First-principles data

Within HSE, Ag2HgSe4 in I41/a (remark: without LO-TO splitting) is found to have a highest Γ-point phonon frequency of 248 1/cm.
PbCd2ZnSe4 in Pm (+1.2% biaxial strain in the (001) plane) was studied in HSE, where its theoretical E_g^dir equals 1.991 eV, its strain energy per atom equals 1.125 meV per atom and its mean in-plane stress σ_∥ (positive = tensile) equals 0.515 GPa.
Within PET-MAD-S 1.6 (machine-learned potential), TaVSe5 in P-1 is found to have an arithmetic mean of the Voigt and Reuss shear moduli of 42.12 GPa, an isotropic Young's modulus in the Voigt–Reuss–Hill (VRH) scheme of 98.59 GPa, a ν_VRH of 0.171, a polycrystalline longitudinal elastic wave velocity v_l of 3.966 km/s, a transverse wave speed c_T in a polycrystalline solid of 2.500 km/s and a Θ_D (elastic) of 292.1 K.
Within AK13, B2NP in P-4m2 is found to have a hole effective mass m_h* harmonically averaged over directions of 0.323 m_e.